wurtzite GaN with 33.3% Dy on the cation sublattice, fully relaxed, single Ga32Dy16N48 SQS
functional: DFT-HSE06
remark: the same calculation in r2SCAN+rVV10 missed its lab check
electronic dielectric constant in the basal plane: 5.65
εzz^∞ (z ∥ c): 5.72

(Mg, Hf)-codoped w-AlN with Mg on 8.33% and Hf on 8.33% of cation sites, (0001)-oriented film at +1% biaxial strain, single Al40Mg4Hf4N48 special quasirandom structure
functional: r2SCAN+rVV10
remark: this method missed its lab check
electronic dielectric constant in the basal plane: 4.51
εzz^∞ (z ∥ c): 4.75

(Ca, Ta)-codoped w-AlN with Ca on 25% and Ta on 12.5% of cation sites, fully relaxed, single Al30Ca12Ta6N48 SQS
functional: DFT-HSE06
remark: the same calculation in r2SCAN+rVV10 missed its lab check
electronic dielectric constant in the basal plane: 4.80
εzz^∞ (z ∥ c): 4.97

wurtzite AlN with Zr on 6.25% of the cation sites and compensating vacancies on 2.08% of the cation sites, (0001) film at -2% biaxial strain, one quasi-random Al44Zr3N48 cell
functional: DFT (LDA)
remark: the same calculation in r2SCAN+rVV10 missed its lab check
electronic dielectric constant in the basal plane: 4.72
εzz^∞ (z ∥ c): 5.00